Simulation summary

| Formula | Symmetry | Theory | Modulus of rigidity (G) [GPa] | Elastic modulus [GPa] | experimental value |
|---|---|---|---|---|---|
| normal spinel magnesium aluminium oxide | - | DFT-r2SCAN | 107 | 272 | shear modulus 108.5 GPa (cubic), Young's modulus 238 GPa (spinel, ceramic, 298 K) |
| CuZnAsO<sub>4</sub> | P3<sub>1</sub> | r²SCAN+U | 14 | 35 | - |
| Cs<sub>4</sub>FeSbO<sub>6</sub> | Amm2 | r²SCAN+U | 19 | 51 | - |
| MoO3 | R3c | r²SCAN+U | 27 | 64 | - |